Computed values

We ran HSE06 on francium cesium sodium antimonide (FrCsNaSb) (P-3m1, trigonal) and found that its density is 4.339 g/cm³, its mean distance to the nearest neighbour is 3.637 Å, its lattice constant a is 5.784 Å, its lattice constant c is 13.23 Å and its mean distance from the Cs site to its 11 nearest neighbours is 4.014 Å. When intermetallic MoIr2Co (Cmcm, orthorhombic) (-0.75% isotropic strain within the (001) plane) is calculated with PET-OMAD-S (machine-learned potential), the volume is 13.1 Å³/atom. When intermetallic Rb3KZn2Pb2 (Pm, monoclinic) is calculated with HSEsol, the computed band gap is 0.55 eV. We ran r2SCAN+SOC on indium gallium aluminum antimonide (InGaAl5Sb7) (R3m, rhombohedral) and found that its computed band gap is 0.43 eV. We ran r2SCAN+D3(BJ) on C50H48N6Se2 (P-1, triclinic) and found that its computed band gap is 0.98 eV. We ran r2SCAN on Lu2ZnGe2 (Immm) and found that its density of states within about 0.2 eV of the Fermi level is 0.602 states/eV per atom, its shear modulus (Hill average) is 47.48 GPa, its Young's modulus (Hill average) is 120.7 GPa, its Poisson's ratio (Hill average) is 0.271, its longitudinal speed of sound in a polycrystal is 4.012 km/s and its transverse speed of sound in a polycrystal is 2.248 km/s. We ran r2SCAN on intermetallic Mn4Ir2Co (R-3m, rhombohedral) (with the lattice vectors of Ti4Ir2Co) and found that its density of states within about 0.2 eV of the Fermi level is 1.147 states/eV per atom, its spin polarisation near the Fermi level is -18.98 % and its largest spin moment on one atom is 3.999 μB. When ZnGaAlO4 (I-4) is calculated with PBEsol, the energy of formation is -2.12 eV/atom. When intermetallic CeNiAlGa3 (Cmcm, orthorhombic) is calculated with HSE06, the computed band gap is 0.00 eV. When half-Heusler TiNiGe (F-43m) (+0.8% uniaxial strain along [111]) is calculated with LDA, the volume is 14.2 Å³/atom. We ran SCAN on tin lead telluride (Sn3PbTe4) (Pm-3m, cubic) (remark: doubtful: it includes the strain energy of another functional's geometry) and found that its energy of formation is -0.26 eV/atom. We ran PET-OMAD-S (machine-learned potential) on Sn6TeSe (Pmm2, orthorhombic) (-1.6% isotropic strain within the (010) plane) and found that its volume is 26.9 Å³/atom.